monoclinic Mo3Al8 (C2/m, no. 12) by AM05 => mean density of states in a window of roughly ±0.4 eV centred on E_F 0.200 states/eV per atom
trigonal Zn2SiO4 (P-3m1, no. 164), N dopant on an O site (4-fold site), N doping level: 12.5% by r2SCAN => total spin moment m_s of the cell 1 μB, largest single-site spin moment (m_max) 0.417 μB
1T-ZrTe2 (P-3m1, no. 164), Au dopant on a Zr site, substituted fraction x = 1/9 by LDA (remark: doubtful: it includes the strain energy of another functional's geometry) => substitution energy E_sub 3.9 eV
Ge4SeTe3 (Cm), neutral Te interstitial, 24-atom cell, from the pure elements by HSE06 (remark: doubtful: it includes the strain energy of another functional's geometry) => formation energy E_f 2.2 eV
Mn3Ni2 (P4/mmm), (110) surface, 7.8 Å film by HSEsol => mean density of states in a window of roughly ±0.2 eV centred on E_F 0.293 states/eV per atom, largest single-site spin moment (m_max) 4.428 μB
rhombohedral In2Al3P4Sb (R3m, no. 160) by TASK => electron effective mass 0.36 m₀
Fe12PtPd3 (Im-3m), neutral Fe vacancy, 32-atom cell, from the pure elements by PBEsol => formation energy E_f 1.6 eV
tetragonal WRu3 (I4/mmm, no. 139) by PBEsol (remark: without LO-TO splitting) => top zone-centre optical mode 220 cm^-1
Ru2Al3 (I4/mmm), Pb substituting for Ru, 1 in 18 by r2SCAN+SOC => mean density of states in a window of roughly ±0.4 eV centred on E_F 0.223 states/eV per atom
orthorhombic WTiSi2 (Pmn21, no. 31) by MACE-MPA-0 (machine-learned potential) (remark: doubtful: it relaxed to a cell whose proportions differ from the given one's by over 8%) => cell volume per atom 14 Å3/atom
cubic MoCu3Te4 (P-43m, no. 215), neutral Te vacancy defect, 32-atom simulation cell by HSE06 => mean density of states in a window of roughly ±0.4 eV centred on E_F 0.468 states/eV per atom
RhSn2, (101) film, about 11 Å thick, with Pb for the outermost Sn by HSE06 => mean density of states in a window of roughly ±0.2 eV centred on E_F 0.442 states/eV per atom
hexagonal CuAuO2 (P63/mmc, no. 194), S dopant on an O site, substituted fraction x = 1/16 by r2SCAN => substitution energy E_sub 1.9 eV
tetragonal RhCo4Al5 (P4/mmm, no. 123), (110) facet, 8.1 Å thick by r2SCAN+rVV10 => mean density of states in a window of roughly ±0.2 eV centred on E_F 0.557 states/eV per atom
trigonal MgZn7S7Se (P3m1, no. 156), N dopant on a S site (site 6 of 7), substituted fraction x = 1/21 by r2SCAN (remark: doubtful) => total spin moment m_s of the cell 0.302 μB, largest single-site spin moment (m_max) 0.074 μB
rhombohedral CuNiAl12 (R-3, no. 148) by r2SCAN => reflectivity R(λ = 589 nm) 76.08 %, RI at 589 nm 2.728, k at 589 nm 5.632, RI at 193 nm 0.390, k at 193 nm 2.393
CaNi2O5 (Pmmn), (100) surface, 3.6 Å film by r2SCAN => largest single-site spin moment (m_max) 0.690 μB
tetragonal Ca4Au5In (P4/mmm, no. 123), (110) facet, 5.0 Å thick by HISS => work function φ 3.0 eV
rhombohedral Pd7Ag6 (R-3m, no. 166) by r2SCAN => a 5.225 Å, unit cell dimension c 27.46 Å
monoclinic Sc6Ge2PS3 (C2/m, no. 12), neutral S on the Ge site, 36-atom simulation cell by r2SCAN => average nearest-neighbor outward relaxation at the defect site 0.005 Å, maximum displacement of a host atom from its unrelaxed position 0.037 Å
cubic V3W5 (Im-3m, no. 229), Nb dopant on a vanadium site, substituted fraction x = 1/12 by HSE06 => mean density of states in a window of roughly ±0.4 eV centred on E_F 0.502 states/eV per atom
rhombohedral Cd5Hg3S4Se4 (R3m, no. 160) by r2SCAN => theoretical E_LUMO − E_HOMO 0.173 eV
Pd4Cu5 (Immm), (010) surface, 8.0 Å film by PBEsol => mean density of states in a window of roughly ±0.2 eV centred on E_F 0.668 states/eV per atom
InSn3Se4 (P4/mmm) by LDA (remark: doubtful: it includes the strain energy of another functional's geometry) => E_f -0.4 eV atom⁻¹
hexagonal LaAlGe (P63/mmc, no. 194), neutral La vacancy defect (site 2 of 2), 48-atom simulation cell by r2SCAN => average nearest-neighbor outward relaxation at the defect site -0.132 Å, maximum displacement of a host atom from its unrelaxed position 0.402 Å
trigonal Nb4V2Mo3 (P-3m1, no. 164), (11-20) facet, 4.5 Å thick by PBEsol => work function φ 4.5 eV
ZrTiN (Pmmn) by MS-B86bl => mean density of states in a window of roughly ±0.4 eV centred on E_F 0.682 states/eV per atom
NiAu2Zn, slab model of the (110) surface, thickness ≈ 8 Å by PBEsol => mean density of states in a window of roughly ±0.2 eV centred on E_F 0.489 states/eV per atom
V4C3Si (P63/mmc) by SevenNet-l3i5 (machine-learned potential) => E_f -0.6 eV atom⁻¹
hexagonal Ti4InSiC2 (P-6m2, no. 187), B dopant on a C site, substituted fraction x = 1/8 by PET-MAD-S 1.6 (machine-learned potential) => substitution energy E_sub 1.4 eV
hexagonal MoAs (P-6m2, no. 187), (11-20) facet, 10.0 Å thick by PBEsol => work function φ 4.6 eV
Cu2Sb-type MnAlGe by PBEsol+DMFT => largest long-lived d-shell local moment in the paramagnetic state 2.117 μB, largest instantaneous d-shell magnetic moment 2.689 μB